Calculated properties

- a single Zr adatom on Ta(100): RPBE (remark: the same calculation in r2SCAN+rVV10 missed its lab check on barriers; functionals disagree on its spin) E_a for hopping along the fast-diffusion direction 0.462 eV
- individual Sn atom on the (100) surface of Rh: DFT-PBEsol (remark: the same calculation in r2SCAN+rVV10 missed its lab check on barriers) E_a for hopping along the fast-diffusion direction 0.745 eV
- individual Zn atom on the (100) surface of Pd: RPBE (remark: the same calculation in r2SCAN+rVV10 missed its lab check on barriers; the slab's magnetism may be an artefact) E_a for hopping along the fast-diffusion direction 0.611 eV, E_exch, barrier for swapping with a top-layer atom 0.762 eV
- a single Ru adatom on monolayer MoTe2: r2SCAN+rVV10 (remark: this method missed its lab check on barriers; the adatom is metastable, as it's lower once it enters or rearranges the surface) E_a for hopping along the fast-diffusion direction 0.887 eV
- individual Al atom on the (211) surface of W: r2SCAN+rVV10 (remark: this method missed its lab check on barriers; the program warned about an electronic state; the slab's magnetism may be an artefact) E_a for hopping along the fast-diffusion direction 0.490 eV, hopping barrier in the direction with the second-lowest diffusion barrier 1.806 eV, E_exch, barrier for swapping with a top-layer atom 2.408 eV
- Cu/ML-WSe2 (single adatom) at 1.5% biaxial tension: r2SCAN+rVV10 (remark: this method missed its lab check on barriers) E_a for hopping along the fast-diffusion direction 0.269 eV
- individual C atom on the (100) surface of Au: RPBE (remark: the same calculation in r2SCAN+rVV10 missed its lab check on barriers) E_a for hopping along the fast-diffusion direction 0.450 eV
- individual Bi atom on the (110) surface of Cu: r2SCAN+rVV10 (remark: this method missed its lab check on barriers) E_a for hopping along the fast-diffusion direction 0.285 eV, hopping barrier in the direction with the second-lowest diffusion barrier 1.374 eV
- individual H atom on the (0001) surface of Re: RPBE (remark: the same calculation in r2SCAN+rVV10 missed its lab check on barriers) E_a for hopping along the fast-diffusion direction 0.183 eV
- individual O atom on the (110) surface of Ag: RPBE (remark: the same calculation in r2SCAN+rVV10 missed its lab check on barriers) E_a for hopping along the fast-diffusion direction 0.076 eV, hopping barrier in the direction with the second-lowest diffusion barrier 0.311 eV
- a single Ni adatom on Hf(0001): DFT-PBEsol (remark: the same calculation in r2SCAN+rVV10 missed its lab check on barriers) E_a for hopping along the fast-diffusion direction 0.251 eV
- individual P atom on the (110) surface of Nb: RPBE (remark: the same calculation in r2SCAN+rVV10 missed its lab check on barriers) E_a for hopping along the fast-diffusion direction 0.583 eV